DFT results

According to RPBE, Ga at the Σ5 (310)[001] symmetric tilt grain boundary in fcc Ag (one solute atom per 1.07 nm²) (remark: the same calculation in r2SCAN missed its lab check) has a solute segregation energy to the lowest-energy site from a substitutional site in bulk Ag (negative if bound) of -0.22 eV.

At the transition-state theory on HSE06//r²SCAN+rVV10 with r²SCAN+rVV10's prefactor level, a single Mn adatom on 1L-WSe₂ (remark: the same calculation in r2SCAN+rVV10 missed its lab check on barriers; only a scale, as the barrier is under 3 kT) shows a single-path hopping rate in the most favorable direction at 25 °C of 2.6e+12 s⁻¹, a single-path hopping rate in the most favorable direction at 100 °C of 2.8e+12 s⁻¹, a single-path hopping rate in the most favorable direction at 250 °C of 3e+12 s⁻¹ and a single-path hopping rate in the most favorable direction at 400 °C of 3.1e+12 s⁻¹.